In experiments on Ta2O5 (rhombic), the cohesive energy is 7.1745 eV per atom (0 K). In experiments on Ta2O5 (β, orthorhombic), the density is 8.18 g/cm³. r2SCAN gives Ta2O5 [C2] a mass density of 9.34 g cm⁻³, a formation energy ΔEcp relative to the most competing phases of 413 meV per atom and an E_coh of 6.98 eV atom⁻¹.

r²SCAN+U gives RuV2O6 [P42/mnm] a max. atomic moment of 1.07 μ_B and a μ_0M_s of 0.51 T.

r2SCAN gives Au₂Ge₂Np [C2/m, No. 12] a max. atomic moment of 3.85 μ_B, a μ_0M_s of 0.00 T, an abs((N_↑ − N_↓)/(N_↑ + N_↓)) at EF of 0.0 % and an energy gain of the FM state over the most stable alternative spin configuration of -13 meV per magnetic atom.

HSE06+D3 predicts that CdGaInTe₄ [I-4, No. 82] has a volume per atom of 31.7 Å^3/atom.

HSE06 predicts that SrLu2ZnO5 [Cmcm] has a calculated E_gap of 4.94 eV.

PBE predicts that AuEuPt [Pnma, No. 62] has a total magnetic moment per atom of 2.25 μB/atom.

rev-vdW-DF2 predicts that AcLi₂N₃Ra₂ [P3m1, No. 156] has a volume per atom of 21.7 Å^3/atom.

r2SCAN gives BrFeO [Pmmn, No. 59] a total magnetic moment per atom of 0.00 μB/atom.